compound; theory; TS C···H distance (bond cleavage) [Å]; imaginary frequency of the transition state (magnitude, rigid slab) [cm-1]; net Bader charge on the adsorbate in the activated complex [e]; ZPE difference between transition state and initial state [eV]
the reaction CHCHCHO* → CCHCHO* + H* on Cu(111); rev-vdW-DF2; 1.74; 874; -0.81; -0.16
dissociation of adsorbed CH2CHCH into adsorbed CH2CHC and H on Ru(0001); rev-vdW-DF2; 1.57; 793; -0.62; -0.09